r²SCAN+rVV10 run on trigonal CoOsBaO₆ [P312, #149], neutral Ba interstitial, 27-atom supercell, referenced to the pure elements finished: formation energy = -2.57 eV
r2SCAN meta-GGA run on hexagonal SnInNi₆ [P-6m2, #187], neutral In on the Ni site (site 1 of 2), 24-atom supercell, referenced to the pure elements finished: formation energy = 0.84 eV
GAM run on trigonal Co₃Fe₂Ge [P-3m1, #164], neutral Co on the Fe site, 36-atom supercell, referenced to the pure elements (remark: doubtful: it includes the strain energy of another functional's geometry) finished: formation energy = 0.51 eV
mBEEF run on hexagonal Ir₃TiCa₂ [P6₃/mmc, #194], neutral Ti vacancy, 36-atom supercell, referenced to the pure elements (remark: doubtful: it includes the strain energy of another functional's geometry) finished: formation energy = 3.52 eV
OFR2 run on Ti3Al7 [P-1], neutral Al vacancy (site 1 of 4), 30-atom cell, Al-rich (remark: doubtful: it includes the strain energy of another functional's geometry) finished: formation energy = 1.82 eV
DFT (PBEsol) run on tetragonal Al₂PdPt₂MnTi₂ [P-4m2, #115], neutral Pt vacancy (next to 4 Al, 4 Mn and 4 Ti), 32-atom supercell, referenced to the pure elements finished: formation energy = 2.96 eV
SOGGA run on tetragonal NiRb₂Br₄Cl₂ [I4/mmm, #139], neutral Rb interstitial, 36-atom supercell, referenced to the pure elements (remark: doubtful: it includes the strain energy of another functional's geometry) finished: formation energy = -2.41 eV
r²SCAN+SOC run on tetragonal Pt₂YCa [P4/mmm, #123], neutral Y on the Pt site, 32-atom supercell, referenced to the pure elements (remark: doubtful: it includes the strain energy of another functional's geometry) finished: formation energy = 2.78 eV
DFT (PBEsol) run on orthorhombic Al₈Cu₄Yb [Immm, #71], neutral Al vacancy (14-fold site), 26-atom supercell, referenced to the pure elements (remark: doubtful: it relaxed to a cell whose proportions differ from the given one's by over 8%) finished: formation energy = 1.21 eV
DFT (PBEsol) run on orthorhombic Ru₂WNbTa₂ [Cmmm, #65], neutral Ta vacancy, 24-atom supercell, referenced to the pure elements finished: formation energy = 2.71 eV
HSE06 hybrid DFT run on rhombohedral ZrHfCS [R3m, #160], neutral C vacancy, 28-atom supercell, referenced to the pure elements (remark: doubtful: it includes the strain energy of another functional's geometry) finished: formation energy = 3.77 eV
PET-OMAD-S (machine-learned potential) run on Mo4C3Si [Pmm2], neutral Si-on-C antisite (site 3 of 3), 32-atom cell, from the pure elements finished: formation energy = 0.50 eV
DFT-LDA run on monoclinic In₆NAs₅ [Cm, #8], neutral In vacancy (site 2 of 4), 36-atom supercell, referenced to the pure elements (remark: doubtful: it includes the strain energy of another functional's geometry) finished: formation energy = 3.32 eV
r2SCAN meta-GGA run on Hf2Zr2N3 [P-1], neutral N vacancy (next to 3 Hf and 3 Zr), 28-atom cell, from the pure elements (remark: doubtful) finished: formation energy = 3.84 eV
DFT (PBEsol) run on tetragonal InAg₃Mg₄ [P4/mmm, #123], neutral In vacancy, 64-atom supercell, referenced to the pure elements finished: formation energy = 0.40 eV
r2SCAN meta-GGA run on Ga5AlSn [P4/mmm], neutral H interstitial, 28-atom cell, from the pure elements finished: formation energy = 1.52 eV
DFT (PBEsol) run on triclinic Ga₂RaSiSe₆ [P1, #1], neutral Ga vacancy (site 1 of 2), 30-atom supercell, referenced to the pure elements finished: formation energy = 3.14 eV
DFT-LDA run on orthorhombic ZrHfLa₄O₁₀ [Amm2, #38], neutral O vacancy (next to 1 Hf), 48-atom supercell, referenced to the pure elements (remark: doubtful: it includes the strain energy of another functional's geometry) finished: formation energy = 7.02 eV
AM05 run on trigonal Mo₂AlTlO₈ [P-3m1, #164], neutral Ar interstitial defect, 36-atom supercell, referenced to the pure elements (remark: doubtful: it includes the strain energy of another functional's geometry) finished: formation energy = 1.26 eV
DFT-LDA run on Nb2Pt3S8Se2 [P-3m1], neutral Pt vacancy (next to 6 Se), 45-atom cell, from the pure elements (remark: doubtful: it includes the strain energy of another functional's geometry) finished: formation energy = 2.85 eV
HSE06 hybrid DFT run on monoclinic WVTiSi₆ [P2, #3], neutral Ti vacancy, 36-atom supercell, referenced to the pure elements (remark: doubtful: it includes the strain energy of another functional's geometry) finished: formation energy = 3.62 eV
r2SCAN meta-GGA run on monoclinic Ga₂NP [Cm, #8], neutral Ga on the P site (site 2 of 2), 32-atom supercell, referenced to the pure elements (remark: doubtful) finished: formation energy = 2.46 eV
PET-MAD-S 1.6 (machine-learned potential) run on triclinic Ga₂Au₃Y [P-1, #2], neutral Ga vacancy (next to 5 Au), 24-atom supercell, referenced to the pure elements finished: formation energy = 1.14 eV
r2SCAN meta-GGA run on SnTiS₃Se, neutral Ti vacancy in a sheet, 36-atom supercell, referenced to the pure elements finished: formation energy = 4.99 eV
HSE06 hybrid DFT run on trigonal HfNbCSn [P-3m1, #164], neutral C vacancy (next to 6 Hf), 32-atom supercell, referenced to the pure elements (remark: doubtful: it includes the strain energy of another functional's geometry) finished: formation energy = 3.48 eV
r²SCAN+rVV10 run on PbBiO2F [P21/m], neutral F vacancy, 30-atom cell, from the pure elements finished: formation energy = 4.97 eV
r2SCAN meta-GGA run on monoclinic TaZrHfSi₆ [P2, #3], neutral Hf on the Ta site, 36-atom supercell, referenced to the pure elements finished: formation energy = 0.05 eV
DFT (PBEsol) run on trigonal MnNaCs₂H₆ [P-3m1, #164], neutral Cs interstitial, 60-atom supercell, referenced to the pure elements finished: formation energy = 0.98 eV
r2SCAN meta-GGA run on trigonal Hf₆Si₂P [P31m, #157], neutral Si vacancy, 54-atom supercell, referenced to the pure elements finished: formation energy = 4.02 eV
r2SCAN meta-GGA run on tetragonal AgAu₄ [I4/mmm, #139], neutral Ag on the Au site (next to 4 Ag and 8 Au), 25-atom simulation cell, Ag-rich chemical potentials finished: formation energy = -0.12 eV
mBEEF run on trigonal Na₂SO₃ [P-3, #147], neutral S vacancy, 36-atom supercell, referenced to the pure elements (remark: doubtful: it includes the strain energy of another functional's geometry) finished: formation energy = 9.86 eV
PET-MAD-S 1.6 (machine-learned potential) run on Ge6SSe4Te [P1], neutral Se vacancy (site 2 of 4), 24-atom cell, from the pure elements finished: formation energy = 1.93 eV